Simulation summary

r2SCAN predicts that rhombohedral W2CrFe3 (R-3m, rhombohedral) has an abs(m_spin) on Fe (SOC) of 2.24 μ_B. HSE06 gives monoclinic Tl2ZrSeS2 (P2_1/m, monoclinic) a calculated band gap E_g of 1.2 eV.